Calculated properties

Crystal, Space group, Method, Result
Fr4USe4, I-42m, r2SCAN+rVV10 shifted to the HSE06 gap, n⊥c (λ = 589 nm) 1.97; RI at 589 nm (along c) 1.98
Rb4K2BiSb, P-6m2, r2SCAN+rVV10 shifted to the HSE06 gap, n⊥c (λ = 589 nm) 2.76; RI at 589 nm (along c) 2.58
monoclinic Cs3 In1 O3, #12, r2SCAN+rVV10 shifted to the HSE06 gap, "refractive index (589 nm, 38° from c) 1.85; n (E ∥ b, λ = 589 nm) 1.89; RI at 589 nm (vibration direction 51° from a) 1.91"
orthorhombic Pr2 Se5 U1, #62, r2SCAN+rVV10 shifted to the HSE06 gap, "a-axis refractive index at 589 nm 3.08; n (E ∥ b, λ = 589 nm) 3.53; RI at 589 nm (along c) 3.17"
tetragonal Ce1 F8 Li2 Sr1, #82, r2SCAN shifted to the HSE06 gap, n⊥c (λ = 589 nm) 1.57; RI at 589 nm (along c) 1.60
monoclinic Pu2 Rb2 Te6 Zr1, #12, r2SCAN+rVV10 shifted to the HSE06 gap, refractive index at 589 nm nearly normal to the ab plane 2.59; RI at 589 nm (vibration direction 8° from a) 3.61; principal refractive index at 589 nm approximately along b* 3.74
C15H14O3, Pc, r2SCAN+rVV10 shifted to the HSE06 gap, "n (E ∥ b, λ = 589 nm) 1.61; refractive index (589 nm, 16° from c) 2.03; RI at 589 nm (vibration direction 23° from a) 2.58"
tetragonal Mg2 Se1 Te1, #123, r2SCAN shifted to the HSE06 gap, n⊥c (λ = 589 nm) 2.79; RI at 589 nm (along c) 2.78
triclinic C14H10N2O, #2, r2SCAN+rVV10 shifted to the HSE06 gap, "refractive index (589 nm, 44° from c) 1.60; refractive index (589 nm, 51° from c) 2.06; n (λ = 589 nm, E at 37° to b) 2.21"
Na2LiMnBr6, P1, r2SCAN+U+rVV10 shifted to the HSE06 gap, "n (λ = 589 nm, E at 21° to b) 1.38; refractive index (589 nm, 51° from c) 1.79; RI at 589 nm (vibration direction 42° from a) 2.30"
BiMgF5, P21/c, r2SCAN shifted to the HSE06 gap, "refractive index (589 nm, 38° from c) 1.60; n (E ∥ b, λ = 589 nm) 1.60; RI at 589 nm (vibration direction 43° from a) 1.63"
orthorhombic Cl3 K1 Pb1, #63, r2SCAN+rVV10 shifted to the HSE06 gap, "a-axis refractive index at 589 nm 1.94; n (E ∥ b, λ = 589 nm) 1.93; RI at 589 nm (along c) 1.94"
triclinic C16H10Br2F4N6O2, #2, r2SCAN+rVV10 shifted to the HSE06 gap, "RI at 589 nm (vibration direction 45° from a) 1.56; n (λ = 589 nm, E at 24° to b) 1.83; index of refraction at 589 nm along another principal axis inclined at 45° to a 1.99"
monoclinic Cd1 La2 O6 Rh1, #14, r2SCAN shifted to the HSE06 gap, "n (E ∥ b, λ = 589 nm) 0.43; refractive index (589 nm, 11° from c) 1.43; RI at 589 nm (vibration direction 46° from a) 1.97"
orthorhombic Bi1 In2 O8 Ta1, #65, r2SCAN shifted to the HSE06 gap, "a-axis refractive index at 589 nm 2.47; n (E ∥ b, λ = 589 nm) 2.21; RI at 589 nm (along c) 2.45"
triclinic Fe2 Mg1 O6 Y1, #1, r2SCAN+U shifted to the HSE06 gap, "refractive index (589 nm, 10° from c) 2.69; n (λ = 589 nm, E at 11° to b) 2.62; refractive index at 589 nm nearly normal to the bc plane 2.78"
monoclinic Li1 O7 P2 Tl1, #4, r2SCAN shifted to the HSE06 gap, "refractive index (589 nm, 33° from c) 1.69; RI at 589 nm (vibration direction 13° from a) 1.71; n (E ∥ b, λ = 589 nm) 1.73"
NaHoSiO4, Pnma, r2SCAN shifted to the HSE06 gap, "a-axis refractive index at 589 nm 1.70; n (E ∥ b, λ = 589 nm) 1.68; RI at 589 nm (along c) 1.67"
Tl4TmBi3S8, R-3m, r2SCAN+rVV10 shifted to the HSE06 gap, n⊥c (λ = 589 nm) 3.92; RI at 589 nm (along c) 4.12
monoclinic Cs3 Dy1 Tb2 Te6, #12, r2SCAN+rVV10 shifted to the HSE06 gap, "refractive index at 589 nm normal to the ab plane 2.62; a-axis refractive index at 589 nm 2.83; n (E ∥ b, λ = 589 nm) 2.83"
monoclinic Ag1 Ba1 La1 Te3, #11, r2SCAN+rVV10 shifted to the HSE06 gap, "RI at 589 nm (vibration direction 34° from a) 3.03; refractive index (589 nm, 48° from c) 3.09; n (E ∥ b, λ = 589 nm) 3.13"
orthorhombic Ac2 S1 Te2, #36, r2SCAN+rVV10 shifted to the HSE06 gap, "a-axis refractive index at 589 nm 2.87; n (E ∥ b, λ = 589 nm) 2.81; RI at 589 nm (along c) 2.90"
monoclinic C2 Dy1 O6 Rb1, #15, r2SCAN shifted to the HSE06 gap, "refractive index (589 nm, 21° from c) 1.59; n (E ∥ b, λ = 589 nm) 1.68; RI at 589 nm (vibration direction 42° from a) 1.70"
trigonal Bi1 Ca1 I6 Rb1, #149, r2SCAN shifted to the HSE06 gap + spin-orbit coupling, n⊥c (λ = 589 nm) 2.44; RI at 589 nm (along c) 2.38